Computed values

compound & system & theory & remark & net areal charge density σ$_{Bader}$ of the lower Ni$_{2}$Si [e/nm²] & σ$_{Bader}$(Ru) [e/nm²] & net areal Bader charge of the upper Ni$_{2}$Si layer [e/nm²] \\
\hline
δ-Ni2Si(010) / 4 atomic planes of hcp Ru(0001) / δ-Ni2Si(010) junction & listed from the bottom up, matched at 2:11:2 surface cells, strained by up to 2.3%, each crystal's close-packed rows turned from the last one's by 1° then 1° & r²SCAN & an idealized interface & 1.3 & -2.6 & 1.3 \\